Calculated properties

HSE06-D3(BJ)//r2SCAN+rVV10 with a ωB97M-V cluster correction gives the reaction O-Si(OEt)3* + NH2 → O-Si(OEt)2(OCHMe)* + NH3 (hydrogen abstraction by a radical; following O-H* + Si(OEt)4 → O-Si(OEt)3* + EtOH; the grafted Si is bonded to one O of the surface) on low-cristobalite SiO₂(101) carrying 4.9 single (Q³) SiOH groups per 100 Å² (1.63 nm² cell) (remark: not checked against measurements; no other adsorption site was searched) an initial-state adsorption energy ΔE_ads (negative if energetically favourable) of -0.14 eV.
RPBE//r2SCAN+rVV10 predicts that the etch step (*Si)2(*SiF)SiF + H2O(g) → (*Si)2SiF(OH) + *SiHF (H2O breaking the Si-Si dimer bond) on (100) silicon with a 2×1 dimer reconstruction and every dimer atom singly F-terminated (1.18 nm² cell) (remark: not checked against measurements) has a binding energy of the reactant to the surface (negative if bound) of -0.07 eV.